[DFT-HSE06] SnGe3O4 (P1), +2.25% biaxial strain in the (001) plane, other dimensions held: theoretical min. direct gap = 2.423 eV
[PET-MAD-S 1.6 (machine-learned potential)] trigonal KLuSe2 (P-3m1, trigonal), (10-10) in-plane biaxial strain of +2%, no out-of-plane cell relaxation: E_strain = 6.577 meV per atom, average in-plane stress (tensile positive) = 1.804 GPa
[DFT-PBEsol] tetragonal TaTiNbAu (P4mm, tetragonal): Debye characteristic temperature from elastic data = 275.7 K
[DFT-r2SCAN] tetragonal ordered GaP0.8Sb0.2 (I-4m2, tetragonal) (remark: doubtful): frequency of the lowest Γ-point optical mode (negative values denote imaginary frequencies) = 57.90 cm^-1
[r2SCAN+rVV10] monoclinic TiPtS2Se2 (C2/m, monoclinic) (remark: doubtful: the gap is so narrow that the bands may be inverted): harmonic average of the effective mass of holes over crystal directions = 0.199 mₑ
[HSE03] orthorhombic InGaMgO4 (Imma, orthorhombic): theoretical min. direct gap = 3.654 eV
[HISS] tetragonal Au3Li (P4/mmm, tetragonal): frequency of the lowest Γ-point optical mode (negative values denote imaginary frequencies) = 48.76 cm^-1
[PET-OMAD-S (machine-learned potential)] orthorhombic BaZnAgSnGe (Imm2, orthorhombic): atomic volume = 23 Å³/atom
[PBE0] trigonal Sc2InN3 (P-3m1, trigonal), (0001) in-plane biaxial strain of -3.6%: theoretical energy gap = 2.5 eV
[MACE-MPA-0 (machine-learned potential)] tetragonal BaNi2Si2N (I4/mmm, tetragonal): Hill shear modulus = 52.78 GPa, Hill-averaged Young's modulus = 133.8 GPa, elastic stiffness constant C11 = 159.5 GPa, elastic stiffness constant C12 = 49.73 GPa, elastic stiffness constant C13 = 67.49 GPa, elastic stiffness constant C33 = 180.0 GPa
[rigid-ion Morse (force field)] rutile GeO2 (P42/mnm), +1.6% uniaxial strain along [001], other dimensions held: E_strain = 4.123 meV per atom, σ (uniaxial, tension positive) = 8.621 GPa
[DFT-r2SCAN] hexagonal BaGeSb (P-6m2, hexagonal), using the BaGeAs cell parameters (remark: doubtful): ⟨vF⟩ = 7.253 10⁵ m/s